DFT results

Crystal; System; Method; Shortest carbon-molybdenum distance [angstrom]; C solute Bader net charge [e]; Voronoi cell volume of the C solute [Å³]
interstitial C at the asymmetric 33.6° grain boundary (-2 -13 5)/(-3 -3 2) (Σ33) in bcc Mo; site ranked 2 of 76 from the most stable by a learned potential, 0.72 solute atoms per nm²; r2SCAN; 2.06; -1.53; 9.7